{"formula": "ZB gallium arsenide", "case": "As-Sn pair (AsGa–SnGa), charge 0, spin 1/2, about Cs symmetry, nucleus: As with 4 Ga at 2.44 to 2.45 Å, 5.56 Å from the atom with the most spin", "xc": "PBEsol on HSE06 geometries", "quadrupole coupling constant e²qQ/h of ⁷⁵As [MHz]": -11.0, "net unpaired spin inside the atomic Voronoi polyhedron [electrons]": 0.013}